DFT results

The (100) surface plane of ordered GaSb0.5As0.5 [#33] was studied in r2SCAN+rVV10, where its non-dissociative H2O adsorption energy E_ads with the chosen functional equals -0.74 eV.